Computed values

According to DFT-r2SCAN, La11Mn3C18 (#148) has a Bader partial charge averaged over La sites of 1.66 e, a Bader partial charge averaged over Mn sites of 0.37 e and a Bader partial charge averaged over C sites of -1.07 e.
At the DFT-HSE06 level, C15H17ClN2 (#2) shows a calculated energy band gap of 4.4 eV.